Computed values

Task: estimate the r²SCAN on r²SCAN+rVV10 geometries result for a C atom (in C5H3F6O2; bonded to H, O and 2 C) of reacted hexafluoroacetylacetone (enol) (turned into C5H3F6O2 (with H from the slab, on Si)) on Si(100)-(2×1):H with H–Si–Si–H dimers (coverage 0.85 per nm²) (remark: other products may be lower).
Answer: Bader charge of C (ground state) 0.57 e, Bader charge of C (with the core hole, counting its charge) -0.52 e and adsorbate's gain of Bader electrons with the core hole (which overstates the charge transfer) 0.16

Task: estimate the r²SCAN on r²SCAN+rVV10 geometries result for a C atom (bonded to 3 H and Hf) of intact adsorbed HfCp2Me2 on Ru(0001) slab with an ordered (2×2) overlayer of O adatoms in threefold hcp positions (¼ monolayer) (coverage 0.99 per nm²) (remark: at best metastable, as a reacted form is lower; the hole is probably overscreened in this small cell).
Answer: Bader charge of C (with the core hole, counting its charge) -1.22 e and adsorbate's gain of Bader electrons with the core hole (which overstates the charge transfer) 0.60

Task: estimate the r²SCAN on r²SCAN+rVV10 geometries result for a C atom (bonded to O, and to O and Ga of the surface) of intact adsorbed CO on non-crystalline InGaZnO<sub>4</sub> carrying 6.9 OH per nm² of surface (coverage 0.86 per nm²) (remark: one small patch, and a learned potential made the glass; the surface is metastable, as it has a lower form; at best metastable, as a reacted form is lower; a bond of the surface opens; less sure, as electrons probably drifted into a level that the hole pulls down).
Answer: Bader charge of C (with the core hole, counting its charge) 0.48 e and adsorbate's gain of Bader electrons with the core hole (which overstates the charge transfer) 1.06

Task: estimate the r²SCAN on r²SCAN+rVV10 geometries result for a C atom (bonded to H and 2 C; C-C 1.39 Å; the higher in binding energy of 2 such; one of 2 alike) of gaseous aniline (isolated molecule).
Answer: Bader charge of C (ground state) 0.06 e and Bader charge of C (with the core hole, counting its charge) -1.23 e

Q: What does r²SCAN on r²SCAN+rVV10 geometries give for a C atom (in C6H20HfN3O3Zr; bonded to 3 H and N; one of 6 alike) of the adsorbed product of the step Zr-O-H* + Hf(NMe2)4 → Zr-O-Hf(NMe2)3* + HNMe2 (earlier: ZrCl4 binds at O-H and loses Cl as HCl, then H2O replaces the grafted group's Cl with OH, releasing HCl (three times)) on α-cristobalite SiO<sub>2</sub>(101) slab with single (Q3) silanols at a coverage of 4.9 nm⁻² (coverage 0.61 per nm²) (remark: the product may have lower forms)?
A: The Bader charge of C (ground state) is 0.43 e, the Bader charge of C (with the core hole, counting its charge) is -0.76 e, the adsorbate's gain of Bader electrons with the core hole (which overstates the charge transfer) is 0.08 and the range of the initial-state C 1s shifts over the like atoms (highest less lowest) is 0.41 eV.

Q: What does r²SCAN on r²SCAN+rVV10 geometries give for a C atom (bonded to 3 H and C) of intact adsorbed EtSH on (2×2) phase of fcc-site O on Ir(111) at 1/4 ML coverage (coverage 0.98 per nm²) (remark: the hole is probably overscreened in this small cell)?
A: The Bader charge of C (with the core hole, counting its charge) is -1.11 e and the adsorbate's gain of Bader electrons with the core hole (which overstates the charge transfer) is 0.44.

Task: estimate the r²SCAN on r²SCAN+rVV10 geometries result for a C atom (in C3H9Si; bonded to 3 H and Si; one of 2 alike) of reacted SiMe4 (split into C3H9Si (on Al and N) and CH3 (on Al)) on clean AlN(10-10) slab (coverage 1.08 per nm²) (remark: other products may be lower).
Answer: Bader charge of C (ground state) -0.74 e, Bader charge of C (with the core hole, counting its charge) -1.43 e and adsorbate's gain of Bader electrons with the core hole (which overstates the charge transfer) 0.14

Q: What does r²SCAN on r²SCAN+rVV10 geometries give for a C atom (bonded to 3 H and C; one of 2 alike) of intact adsorbed ZnEt2 on β-Si3N4(0001) with 6.0 NH2 and 6.0 NH per nm² (coverage 0.67 per nm²)?
A: The Bader charge of C (ground state) is 0.00 e, the Bader charge of C (with the core hole, counting its charge) is -1.05 e and the adsorbate's gain of Bader electrons with the core hole (which overstates the charge transfer) is 0.07.

Task: estimate the r²SCAN on r²SCAN+rVV10 geometries result for a C atom (in C4H10Al; bonded to 3 H and C; one of 2 alike) of reacted AlEt3 (split into C4H10Al (on Ni) and C2H5 (on Si)) on bare NiSi(010), in the setting Pnma, whose b is the shortest axis (coverage 0.89 per nm²) (remark: the thin slab distorts; the surface is metastable, as it has a lower form; other products may be lower).
Answer: Bader charge of C (ground state) 0.05 e, Bader charge of C (with the core hole, counting its charge) -1.07 e, adsorbate's gain of Bader electrons with the core hole (which overstates the charge transfer) 0.43 and range of the initial-state C 1s shifts over the like atoms (highest less lowest) 0.33 eV

Q: What does r²SCAN on r²SCAN+rVV10 geometries give for a C atom (in C3H7Cl2Si; bonded to 2 H, C and Si) of reacted Si(nPr)Cl3 (split into C3H7Cl2Si (on Hf and O) and Cl (on Hf)) on hydroxylated m-HfO<sub>2</sub>(-111) with terminal and bridging OH coverages of 2.3 and 2.3 nm⁻² (coverage 0.76 per nm²) (remark: other products may be lower)?
A: The Bader charge of C (ground state) is -0.73 e, the Bader charge of C (with the core hole, counting its charge) is -1.40 e and the adsorbate's gain of Bader electrons with the core hole (which overstates the charge transfer) is 0.15.

Q: What does r²SCAN on r²SCAN+rVV10 geometries give for a surface C atom (bonded to 4 Si, and to Ru of the adsorbate; 0.6 Å below the adsorbate-free surface's top heavy atom) beside reacted RuO4 (split into ORu (on C and Si) and 3 × OH (with H from the slab, on Si)) on 4H-SiC(0001) slab with one H atom bonded to each top-layer Si atom (coverage 1.02 per nm²) (remark: other products may be lower)?
A: The Bader charge of C (ground state) is -2.66 e and the Bader charge of C (with the core hole, counting its charge) is -2.32 e.

Q: What does r²SCAN on r²SCAN+rVV10 geometries give for a C atom (bonded to O and 2 C; one of 2 alike) of intact adsorbed acetylacetone (enol) on clean Cu(111) (coverage 1.14 per nm²)?
A: The Bader charge of C (ground state) is 0.77 e, the Bader charge of C (with the core hole, counting its charge) is -0.41 e, the adsorbate's gain of Bader electrons with the core hole (which overstates the charge transfer) is 1.01 and the range of the initial-state C 1s shifts over the like atoms (highest less lowest) is 0.07 eV.

Task: estimate the r²SCAN on r²SCAN+rVV10 geometries result for a C atom (in C5H7O2; bonded to O and 2 C; one of 2 alike) of reacted acetylacetone (enol) (split into C5H7O2 (on Ga) and H (on N)) on clean GaN(10-10) slab (coverage 1.01 per nm²) (remark: other products may be lower).
Answer: Bader charge of C (ground state) 0.72 e

Q: What does r²SCAN on r²SCAN+rVV10 geometries give for a C atom (bonded to 3 H and Al; one of 2 alike) of intact adsorbed AlMe2(OiPr) on non-crystalline Al<sub>2</sub>O<sub>3</sub> carrying 7.2 OH per nm² of surface (coverage 0.90 per nm²) (remark: one small patch, and a learned potential made the glass; the surface is metastable, as it has a lower form; a bond of the surface opens)?
A: The Bader charge of C (ground state) is -0.71 e, the Bader charge of C (with the core hole, counting its charge) is -1.33 e, the adsorbate's gain of Bader electrons with the core hole (which overstates the charge transfer) is 0.08 and the range of the initial-state C 1s shifts over the like atoms (highest less lowest) is 0.25 eV.

Task: estimate the r²SCAN on r²SCAN+rVV10 geometries result for a C atom (bonded to 2 C and 2 Co) of intact adsorbed dicobalt hexacarbonyl tert-butylacetylene on bare Rh(111) (coverage 1.01 per nm²) (remark: at best metastable, as a reacted form is lower).
Answer: Bader charge of C (ground state) -0.19 e, Bader charge of C (with the core hole, counting its charge) -1.17 e and adsorbate's gain of Bader electrons with the core hole (which overstates the charge transfer) 0.96

Task: estimate the r²SCAN on r²SCAN+rVV10 geometries result for a C atom (bonded to 3 H and C; C-C 1.52 Å; one of 3 alike) of gaseous (tert-butylimido)tris(ethylmethylamido)tantalum (Ta(NtBu)(NEtMe)3) (isolated molecule).
Answer: Bader charge of C (ground state) 0.02 e, Bader charge of C (with the core hole, counting its charge) -1.09 e and range of the initial-state C 1s shifts over the like atoms (highest less lowest) 0.09 eV

Task: estimate the r²SCAN on r²SCAN+rVV10 geometries result for a C atom (in C9H17N2O3Zr; bonded to 3 H and N; one of 4 alike) of the adsorbed product of the step O-Zr(C5H5)(NMe2)2* + O3 → O-Zr(NMe2)2(C5H5O3)* (earlier: ZrCp(NMe2)3 binds at O-H and loses NMe2 as HNMe2) on monoclinic ZrO<sub>2</sub>(-111) hydroxylated to 4.5 bridged OH groups/nm² (coverage 0.75 per nm²) (remark: the product may have lower forms).
Answer: Bader charge of C (ground state) 0.37 e, Bader charge of C (with the core hole, counting its charge) -0.77 e, adsorbate's gain of Bader electrons with the core hole (which overstates the charge transfer) 0.16 and range of the initial-state C 1s shifts over the like atoms (highest less lowest) 0.38 eV

Q: What does r²SCAN on r²SCAN+rVV10 geometries give for a C atom (bonded to 3 H and N; one of 3 alike) of intact adsorbed NMe3 on clean RuAl(110) slab (coverage 1.00 per nm²)?
A: The Bader charge of C (ground state) is 0.26 e, the Bader charge of C (with the core hole, counting its charge) is -0.81 e and the adsorbate's gain of Bader electrons with the core hole (which overstates the charge transfer) is 0.34.

Q: What does r²SCAN on r²SCAN+rVV10 geometries give for a C atom (bonded to 3 H and Ga; one of 2 alike) of intact adsorbed GaMe3 on Mo(110), with half a layer of O in threefold hollows (2×1) (coverage 0.89 per nm²) (remark: at best metastable, as a reacted form is lower)?
A: The Bader charge of C (ground state) is -0.36 e, the Bader charge of C (with the core hole, counting its charge) is -1.21 e, the adsorbate's gain of Bader electrons with the core hole (which overstates the charge transfer) is 0.30 and the range of the initial-state C 1s shifts over the like atoms (highest less lowest) is 0.12 eV.

Q: What does r²SCAN on r²SCAN+rVV10 geometries give for a C atom (in C6H15NSi; bonded to 2 H and C, and to 2 W of the surface) of reacted SiH3(NiPr2) (split into C6H16NSi (on W) and H (on W)) on clean W(110) (coverage 0.88 per nm²) (remark: other products may be lower)?
A: The Bader charge of C (ground state) is -0.42 e, the Bader charge of C (with the core hole, counting its charge) is -1.16 e and the adsorbate's gain of Bader electrons with the core hole (which overstates the charge transfer) is 0.64.

Task: estimate the r²SCAN on r²SCAN+rVV10 geometries result for a C atom (bonded to 2 H and O, and to Si of the surface) of intact adsorbed HCHO on adsorbate-free (111) surface of CoSi<sub>2</sub> with Si/Co/Si as its top three atomic layers (coverage 0.91 per nm²).
Answer: Bader charge of C (ground state) -0.10 e, Bader charge of C (with the core hole, counting its charge) -0.79 e and adsorbate's gain of Bader electrons with the core hole (which overstates the charge transfer) 0.55

Q: What does r²SCAN on r²SCAN+rVV10 geometries give for a C atom (in CO; bonded to O, and to 3 Co of the surface) of reacted Mo(CO)6 (split into C5MoO5 (on Co) and CO (on Co)) on clean Co(0001) (coverage 1.19 per nm²) (remark: other products may be lower)?
A: The Bader charge of C (ground state) is 0.60 e, the Bader charge of C (with the core hole, counting its charge) is -0.07 e, the local spin moment of C (ground state) is -0.04 μB, the local spin moment of C (with the core hole) is -0.13 μB and the adsorbate's gain of Bader electrons with the core hole (which overstates the charge transfer) is 1.13.

Q: What does r²SCAN on r²SCAN+rVV10 geometries give for a C atom (in C5HF6O2; bonded to 3 F and C; C-F 1.31 to 1.42 Å, C-C 1.57 Å) of reacted hexafluoroacetylacetone (enol) (split into C5HF6O2 (on Ga and O) and H (on O)) on bare β-Ga2O3(010) (coverage 0.73 per nm²) (remark: the surface is metastable, as it has a lower form; other products may be lower; less sure, as electrons probably drifted into a level that the hole pulls down)?
A: The Bader charge of C (with the core hole, counting its charge) is 0.93 e and the adsorbate's gain of Bader electrons with the core hole (which overstates the charge transfer) is 0.23.

Q: What does r²SCAN on r²SCAN+rVV10 geometries give for a C atom (bonded to 3 H and Si; one of 3 alike) of intact adsorbed SiMe3(OMe) on clean NiAl(110) slab (coverage 1.08 per nm²) (remark: the hole is probably overscreened in this small cell)?
A: The Bader charge of C (with the core hole, counting its charge) is -1.43 e and the adsorbate's gain of Bader electrons with the core hole (which overstates the charge transfer) is 0.31.

Task: estimate the r²SCAN on r²SCAN+rVV10 geometries result for a C atom (in C2H6N; bonded to 3 H and N; one of 2 alike) of the adsorbed product of the step SiMe3(NMe2) → SiMe3* + NMe2* on pristine (110) facet of rutile-type TiO<sub>2</sub> (coverage 0.87 per nm²) (remark: the product may have lower forms).
Answer: Bader charge of C (ground state) 0.35 e, Bader charge of C (with the core hole, counting its charge) -0.76 e and adsorbate's gain of Bader electrons with the core hole (which overstates the charge transfer) 0.25

Q: What does r²SCAN on r²SCAN+rVV10 geometries give for a C atom (bonded to H and 2 C; C-C 1.38 to 1.41 Å; the higher in binding energy of 2 such) of gaseous benzotriazole (isolated molecule)?
A: The Bader charge of C (ground state) is 0.13 e and the Bader charge of C (with the core hole, counting its charge) is -1.20 e.

Q: What does r²SCAN on r²SCAN+rVV10 geometries give for a C atom (in C2H3O2; bonded to 3 H and C) of reacted acetic acid (split into C2H3O2 (on La) and H (on O)) on unfunctionalized (0001) face of hexagonal La<sub>2</sub>O<sub>3</sub> (coverage 0.83 per nm²) (remark: other products may be lower)?
A: The Bader charge of C (ground state) is -0.02 e.